First-principles data

Interstitial As in BN (F-43m) (charge +3) was studied in PBEsol, where its interatomic separation r(As-N) for the 3 N atoms closest to As equals 1.78 Å, its k_stretch(As–N) for the 3 nearest N atoms equals 22.6 eV/Å², its distance between As and its 4th closest N neighbour equals 1.87 Å, its bond-stretching force constant k between As and its 4th closest N atom equals 11.8 eV/Å², its nearest-neighbor As–B distance equals 2.00 Å and its As–B stretching force constant for the nearest B atom equals 11.6 eV/Å².